Q: What does r²SCAN0 give for a neutral P vacancy (site 1 of 4) in InGa5P6 [Pmm2] (24-atom cell) (remark: doubtful)?
A: The net spin moment of the cell is 0.500 μB and the largest spin moment on one atom is 0.095 μB.